Computed values

Formula; Symmetry; Functional; Result
GaKBr3; P2_1/m; r²SCAN+rVV10; "per-atom electron population of the occupied K(3p) states 6.0; barycentre of the filled part of the K 3p band referenced to the valence band edge E_v -12.19 eV; per-atom electron population of the occupied Ga(4s) states 1.1; barycentre of the filled part of the Ga 4s band referenced to the valence band edge E_v -5.78 eV; per-atom electron population of the occupied Ga(4p) states 1.6; per-atom electron population of the occupied Br(4p) states 5.4"
ZnCu2Mg6; Immm; r²SCAN; "unscreened plasma frequency 5.44 eV; RMS Fermi velocity 8.10 ×10⁵ m/s; λ × ρ_0 14.4 ×10⁻¹⁶ Ω m²; minimum unscreened plasma frequency 4.83 eV; ω_p,max 6.09 eV; product of bulk resistivity and mean free path (ρ_0λ) along the optimal axis 11.7 ×10⁻¹⁶ Ω m²"